{"formula": "In(110) [I4/mmm]/BaI2(100) [Pnma] stack", "xc": "r²SCAN+rVV10", "minimum interfacial distance [Å]": 3.21, "interface dipole potential step ΔV [eV]": -0.148}
{"formula": "YB12(110) [Fm-3m]/ZnS(110) [F-43m] stack", "xc": "r²SCAN+rVV10", "minimum interfacial distance [Å]": 1.95, "interface dipole potential step ΔV [eV]": -0.238}
{"formula": "P-3m1 PtSe2(0001) on R-3m KLaTe2(0001), fit 2", "xc": "r²SCAN+rVV10", "minimum interfacial distance [Å]": 3.26, "interface dipole potential step ΔV [eV]": 2.32}
{"formula": "Pd7Se2(001) [P21/c]/HgF2(100) [Fm-3m] stack", "xc": "r²SCAN+rVV10", "minimum interfacial distance [Å]": 2.14, "interface dipole potential step ΔV [eV]": -2.52}
{"formula": "Fddd TiSi2(111) on R-3c InF3(01-12)", "xc": "r²SCAN+rVV10", "minimum interfacial distance [Å]": 1.71, "interface dipole potential step ΔV [eV]": -0.486}
{"formula": "La(100) [Fm-3m]/BeO(10-10) [P63mc] stack", "xc": "r²SCAN+rVV10", "minimum interfacial distance [Å]": 2.63, "interface dipole potential step ΔV [eV]": -0.0663}
{"formula": "Fm-3m Au(100) on F-43m BAs(100), fit 4", "xc": "r²SCAN+rVV10", "minimum interfacial distance [Å]": 2.19}
{"formula": "P63/mmc V2AlC(0001) on R-3c InF3(11-20), fit 3", "xc": "r²SCAN+rVV10", "minimum interfacial distance [Å]": 2.03, "interface dipole potential step ΔV [eV]": -1.28}
{"formula": "Fm-3m CoSi2(111) on P42/nmc ZrO2(101)", "xc": "r²SCAN+rVV10", "minimum interfacial distance [Å]": 1.72, "interface dipole potential step ΔV [eV]": 1.17}
{"formula": "P41212 SiO2(001) on I-42m NiSi3P4(102)", "xc": "r²SCAN+rVV10", "minimum interfacial distance [Å]": 1.62}
{"formula": "BaMoO3(110) [Pm-3m]/Li3Sb(110) [Fm-3m] stack", "xc": "r²SCAN+rVV10", "minimum interfacial distance [Å]": 1.82, "interface dipole potential step ΔV [eV]": -0.631}
{"formula": "NdAlO3(01-12) [R-3c]/4H SiC(11-20) stack", "xc": "r²SCAN+rVV10", "minimum interfacial distance [Å]": 1.68}
{"formula": "ZrB12(100) [Fm-3m]/InGaN2(010) [Pmc21] [wurtzite (10-10)] stack", "xc": "r²SCAN+rVV10", "minimum interfacial distance [Å]": 1.48, "interface dipole potential step ΔV [eV]": 0.835}
{"formula": "PtSn(10-10) [P63/mmc]/LiF(100) [Fm-3m] stack", "xc": "r²SCAN+rVV10", "minimum interfacial distance [Å]": 2.70, "interface dipole potential step ΔV [eV]": 1.10}
{"formula": "Fm-3m Ag(111) on P63/mmc Li3P(10-10)", "xc": "r²SCAN+rVV10", "minimum interfacial distance [Å]": 2.42, "interface dipole potential step ΔV [eV]": 2.28}
{"formula": "Fm-3m Ca(111) on Fm-3m CaO(100)", "xc": "r²SCAN+rVV10", "minimum interfacial distance [Å]": 2.45, "interface dipole potential step ΔV [eV]": 2.30}
{"formula": "Au(110) [Fm-3m]/ZnSe(110) [F-43m] stack", "xc": "r²SCAN+rVV10", "minimum interfacial distance [Å]": 2.55, "interface dipole potential step ΔV [eV]": 0.0643}
{"formula": "Co2MnSi(110) [Fm-3m]/CdF2(110) [Fm-3m] stack, lattice match 2", "xc": "r²SCAN+rVV10", "minimum interfacial distance [Å]": 1.95, "interface dipole potential step ΔV [eV]": 0.00802}
{"formula": "Ag(111) [Fm-3m]/Li2Te(111) [Fm-3m] stack", "xc": "r²SCAN+rVV10", "minimum interfacial distance [Å]": 2.62, "interface dipole potential step ΔV [eV]": 1.48}
{"formula": "Au(111) [Fm-3m]/LiRhO2(0001) [R-3m] stack", "xc": "r²SCAN+rVV10", "minimum interfacial distance [Å]": 2.74, "interface dipole potential step ΔV [eV]": 2.48}
{"formula": "SrSn2As2(0001) [R-3m]/ZnSnF6(01-12) [R-3] stack", "xc": "r²SCAN+rVV10", "minimum interfacial distance [Å]": 2.86, "interface dipole potential step ΔV [eV]": -1.88}
{"formula": "Au(111) [Fm-3m]/SrMg2Bi2(0001) [P-3m1] stack", "xc": "r²SCAN+rVV10", "minimum interfacial distance [Å]": 2.69, "interface dipole potential step ΔV [eV]": 1.77}
{"formula": "TiN(100) [Fm-3m]/Ga2O3(100) [C2/m] stack", "xc": "r²SCAN+rVV10", "minimum interfacial distance [Å]": 2.09, "interface dipole potential step ΔV [eV]": -1.06}
{"formula": "TaB2(10-11) [P6/mmm]/MgO(100) [Fm-3m] stack", "xc": "r²SCAN+rVV10", "minimum interfacial distance [Å]": 2.40, "interface dipole potential step ΔV [eV]": 1.75}